{"compound": "gaseous HfCl(NH2)", "system": "name: amidochlorohafnium", "method": "PBE0-D3(BJ)//ωB97X-D3(BJ)", "remark": "not checked against measurements; the spin-orbit correction may lower a closed shell slightly too much", "vertical ionization energy [eV]": 7.20, "adiabatic ionization energy (AIE) [eV]": 6.75, "vertical electron affinity [eV]": 0.62, "EA_ad [eV]": 0.70}
{"compound": "gaseous GaMe2(NH2)", "system": "name: amidodimethylgallium", "method": "CCSD(T)//ωB97X-D3(BJ)", "vertical ionization energy [eV]": 9.36}
{"compound": "gaseous InH2(OEt)", "system": "name: ethoxodihydridoindium", "method": "PBE0-D3(BJ)//ωB97X-D3(BJ)", "remark": "not checked against measurements", "vertical ionization energy [eV]": 9.31, "adiabatic ionization energy (AIE) [eV]": 8.46, "vertical electron affinity [eV]": 0.19, "EA_ad [eV]": 0.74, "vertical detachment energy of the anion [eV]": 1.54}
{"compound": "gaseous ZnF(acac)", "system": "name: (acetylacetonato)fluorozinc", "method": "r²SCAN-D4//ωB97X-D3(BJ)", "remark": "not checked against measurements", "vertical ionization energy [eV]": 9.12, "adiabatic ionization energy (AIE) [eV]": 8.77, "vertical electron affinity [eV]": 0.27, "EA_ad [eV]": 0.65, "vertical detachment energy of the anion [eV]": 0.87}
{"compound": "gaseous Si(O)Me", "system": "name: methyloxosilicon", "method": "r²SCAN-D4//ωB97X-D3(BJ)", "remark": "not checked against measurements", "vertical ionization energy [eV]": 9.01, "adiabatic ionization energy (AIE) [eV]": 8.27, "vertical electron affinity [eV]": 1.38, "EA_ad [eV]": 1.67, "vertical detachment energy of the anion [eV]": 1.80}
{"compound": "gaseous SnHBr2", "system": "name: dibromohydridotin", "method": "B2GP-PLYP-D3(BJ)//ωB97X-D3(BJ)", "remark": "not checked against measurements", "vertical ionization energy [eV]": 8.79, "adiabatic ionization energy (AIE) [eV]": 7.93, "vertical electron affinity [eV]": 2.56, "EA_ad [eV]": 3.30, "vertical detachment energy of the anion [eV]": 3.70}
{"compound": "gaseous Mo(PH3)", "system": "name: (phosphine)molybdenum", "method": "B2GP-PLYP-D3(BJ)//ωB97X-D3(BJ)", "remark": "not checked against measurements; a species has a lower, rearranged form", "vertical ionization energy [eV]": 5.51, "adiabatic ionization energy (AIE) [eV]": 5.46, "vertical electron affinity [eV]": 0.27}
{"compound": "gaseous SeCl3", "system": "name: selenium trichloride", "method": "ωB97M-V//ωB97X-D3(BJ)", "remark": "not checked against measurements", "vertical ionization energy [eV]": 9.53, "adiabatic ionization energy (AIE) [eV]": 8.02, "vertical electron affinity [eV]": 3.03, "vertical detachment energy of the anion [eV]": 4.35}
{"compound": "gaseous Ni(CO)3(SMe2)", "system": "name: tricarbonyl(dimethyl sulfide)nickel", "method": "r²SCAN-D4//ωB97X-D3(BJ)", "remark": "not checked against measurements; the double hybrid and the other functionals disagree", "vertical ionization energy [eV]": 7.80, "adiabatic ionization energy (AIE) [eV]": 7.68, "adiabatic electron affinity (optimised anion fragmented but still loosely held together) [eV]": 0.73}
{"compound": "gaseous CdMe2", "system": "name: dimethylcadmium", "method": "ωB97M-V//ωB97X-D3(BJ)", "remark": "may be wrong, to judge by measurements", "vertical ionization energy [eV]": 9.12}
{"compound": "gaseous SnCl2I", "system": "name: dichloroiodotin", "method": "B2GP-PLYP-D3(BJ)//ωB97X-D3(BJ)", "remark": "not checked against measurements", "vertical ionization energy [eV]": 9.00, "adiabatic ionization energy (AIE) [eV]": 8.27, "EA_ad [eV]": 4.02}
{"compound": "gaseous TeH(SMe)", "system": "name: hydrido(methanethiolato)tellurium", "method": "r²SCAN-D4//ωB97X-D3(BJ)", "remark": "not checked against measurements", "vertical ionization energy [eV]": 8.53, "adiabatic ionization energy (AIE) [eV]": 7.90, "EA_ad [eV]": 0.97, "vertical detachment energy of the anion [eV]": 1.78}
{"compound": "gaseous AcOEt", "system": "name: ethyl acetate", "method": "CCSD(T)//ωB97X-D3(BJ)", "vertical ionization energy [eV]": 10.44, "adiabatic ionization energy (AIE) [eV]": 10.05}
{"compound": "gaseous ReS3", "system": "name: rhenium trisulfide", "method": "r²SCAN-D4//ωB97X-D3(BJ)", "remark": "not checked against measurements", "vertical ionization energy [eV]": 9.27, "adiabatic ionization energy (AIE) [eV]": 9.16, "vertical electron affinity [eV]": 3.04, "EA_ad [eV]": 3.22, "vertical detachment energy of the anion [eV]": 3.27}
{"compound": "gaseous TiCl2(NH2)2", "system": "name: diamidodichlorotitanium", "method": "B2GP-PLYP-D3(BJ)//ωB97X-D3(BJ)", "remark": "not checked against measurements", "vertical ionization energy [eV]": 9.85, "vertical electron affinity [eV]": 0.69, "EA_ad [eV]": 1.43, "vertical detachment energy of the anion [eV]": 1.84}
{"compound": "gaseous MnOBr", "system": "name: bromooxomanganese", "method": "r²SCAN-D4//ωB97X-D3(BJ)", "remark": "not checked against measurements", "vertical ionization energy [eV]": 9.74, "adiabatic ionization energy (rearranged cation) [eV]": 9.72, "vertical electron affinity [eV]": 2.61, "EA_ad [eV]": 2.80, "vertical detachment energy of the anion [eV]": 2.88}
{"compound": "gaseous WMe5", "system": "name: pentamethyltungsten", "method": "B2GP-PLYP-D3(BJ)//ωB97X-D3(BJ)", "remark": "not checked against measurements", "vertical ionization energy [eV]": 6.59, "adiabatic ionization energy (AIE) [eV]": 6.46, "vertical electron affinity [eV]": 0.03, "EA_ad [eV]": 0.81, "vertical detachment energy of the anion [eV]": 1.57}
{"compound": "gaseous MnCl3", "system": "name: manganese trichloride", "method": "r²SCAN-D4//ωB97X-D3(BJ)", "remark": "not checked against measurements", "vertical ionization energy [eV]": 10.35, "adiabatic ionization energy (rearranged cation) [eV]": 10.91, "vertical electron affinity [eV]": 3.44, "EA_ad [eV]": 4.05, "vertical detachment energy of the anion [eV]": 4.63}
{"compound": "gaseous Mo(NtBu)(NMe2)2", "system": "name: (tert-butylimido)bis(dimethylamido)molybdenum", "method": "B2GP-PLYP-D3(BJ)//ωB97X-D3(BJ)", "remark": "not checked against measurements; a ground state's spin is unsure", "vertical ionization energy [eV]": 5.50, "adiabatic ionization energy (AIE) [eV]": 5.48, "EA_ad [eV]": 0.40}
{"compound": "gaseous Hf(NH2)(NMe2)", "system": "name: amido(dimethylamido)hafnium", "method": "CCSD(T)//ωB97X-D3(BJ)", "remark": "not checked against measurements", "vertical ionization energy [eV]": 6.38, "adiabatic ionization energy (AIE) [eV]": 6.21}
{"compound": "gaseous Ir(SiH3)(CO)3", "system": "name: tricarbonyl(silyl)iridium", "method": "r²SCAN-D4//ωB97X-D3(BJ)", "remark": "not checked against measurements", "vertical ionization energy [eV]": 8.81, "adiabatic ionization energy (AIE) [eV]": 8.35, "vertical electron affinity [eV]": 1.66, "EA_ad [eV]": 2.25, "vertical detachment energy of the anion [eV]": 2.77}
{"compound": "gaseous MoO2I2", "system": "name: diiododioxomolybdenum", "method": "r²SCAN-D4//ωB97X-D3(BJ)", "remark": "not checked against measurements", "vertical ionization energy [eV]": 9.72, "adiabatic ionization energy (AIE) [eV]": 9.82, "EA_ad [eV]": 2.66}
{"compound": "gaseous ReO2(OMe)", "system": "name: methoxodioxorhenium", "method": "B2GP-PLYP-D3(BJ)//ωB97X-D3(BJ)", "remark": "not checked against measurements; spin-contaminated", "vertical ionization energy [eV]": 9.33}
{"compound": "gaseous ZnEtBr", "system": "name: bromo(ethyl)zinc", "method": "PBE0-D3(BJ)//ωB97X-D3(BJ)", "vertical ionization energy [eV]": 9.79}